First-principles data

1. IrPt (Pmmn), Au substituting for Pt, 1 in 16: PBEsol unit cell dimension a 2.751 angstrom, unit-cell edge length b 3.860 angstrom, c-axis lattice parameter 5.498 angstrom, doped-site bond distance d_avg, averaged over the 12 nearest neighbours 2.772 angstrom, volumetric strain based on volume per atom 0.409 %
2. Ge1 Si2 (P-3m1), Ga replacing Ge, 1 in 8: PBE unit cell dimension a 3.935 angstrom, c-axis lattice parameter 9.664 angstrom, doped-site bond distance d_avg, averaged over the 4 nearest neighbours 2.438 angstrom, volumetric strain based on volume per atom 0.243 %
3. SnPtS2Se2 (P2/m): r2SCAN+D3(BJ) unit cell dimension a 5.747 angstrom, unit-cell edge length b 3.699 angstrom, c-axis lattice parameter 6.362 angstrom
4. CdCl2 (R-3m): PBE+D3(BJ) unit cell dimension a 3.858 angstrom, c-axis lattice parameter 17.47 angstrom, ρ 4.057 g/cm^3, average nearest-neighbor distance 2.655 angstrom, average layer-to-layer distance 5.822 angstrom [measured: a = 3.854, c = 17.46 Å (hexagonal), density = 4.047 g/cm³ (hexagonal, 298 K)]
5. Co3 Fe2 Ni3 (P-4m2): PBE unit cell dimension a 3.559 angstrom, c-axis lattice parameter 6.990 angstrom
6. Ir1 Sn1 (P-3m1): PBE unit cell dimension a 4.035 angstrom, c-axis lattice parameter 5.656 angstrom
7. zincblende GeC, As replacing C, 1 in 16: r²SCAN unit cell dimension a 4.637 angstrom, doped-site bond distance d_avg, averaged over the 4 nearest neighbours 2.311 angstrom, volumetric strain based on volume per atom 4.429 %
8. CsCl-type CsBr: PBEsol unit cell dimension a 4.247 angstrom, ρ 4.614 g/cm^3, average nearest-neighbor distance 3.678 angstrom, mean separation ⟨d⟩ between bromine and its 8 closest neighbors 3.678 angstrom [measured: a = 4.29 Å (CsCl type (B2), 298 K), density = 4.4 g/cm³ (cubic, 298 K)]
9. Ag2 Ba1 S4 Ti1 (I222): r²SCAN unit cell dimension a 6.553 angstrom, unit-cell edge length b 7.203 angstrom, c-axis lattice parameter 8.192 angstrom, ρ 4.545 g/cm^3, average nearest-neighbor distance 2.452 angstrom, minimum distance between any two atoms 2.279 angstrom
10. C3 Nb2 Ti1 (P-3m1), N replacing C (next to 6 Nb), 16.7% N: PBE unit cell dimension a 3.131 angstrom, c-axis lattice parameter 7.658 angstrom, doped-site bond distance d_avg, averaged over the 6 nearest neighbours 2.241 angstrom, volumetric strain based on volume per atom -0.660 %
11. Al1 Ga1 In2 O6 (R3), Sn replacing Ga, 1 in 4: PBE unit cell dimension a 5.314 angstrom, c-axis lattice parameter 13.91 angstrom, doped-site bond distance d_avg, averaged over the 6 nearest neighbours 2.116 angstrom, volumetric strain based on volume per atom 2.752 %
12. C15 ScNi2, Hf replacing Sc, 25% Hf: PBEsol unit cell dimension a 6.814 angstrom, doped-site bond distance d_avg, averaged over the 16 nearest neighbours 2.851 angstrom, volumetric strain based on volume per atom 0.036 %
13. YAgIn (I4mm): PBE unit cell dimension a 3.489 angstrom, c-axis lattice parameter 11.60 angstrom, ρ 7.332 g/cm^3, average nearest-neighbor distance 3.034 angstrom, minimum distance between any two atoms 2.978 angstrom
14. calcite CaCO3 (R-3c): r²SCAN unit cell dimension a 5.003 angstrom, c-axis lattice parameter 16.97 angstrom [measured: a = 4.989, c = 17.08 Å (calcite, X-ray powder diffraction)]
15. K2Sb2HfS6 (P-3): PBEsol unit cell dimension a 6.762 angstrom, c-axis lattice parameter 7.317 angstrom, ρ 3.969 g/cm^3, average nearest-neighbor distance 2.671 angstrom, minimum distance between any two atoms 2.547 angstrom
16. La1 S1 Sb1 Zn1 (P4/nmm), Zr replacing La, 1 in 8: r²SCAN unit cell dimension a 4.598 angstrom, c-axis lattice parameter 9.557 angstrom, doped-site bond distance d_avg, averaged over the 4 nearest neighbours 2.494 angstrom, volumetric strain based on volume per atom -1.484 %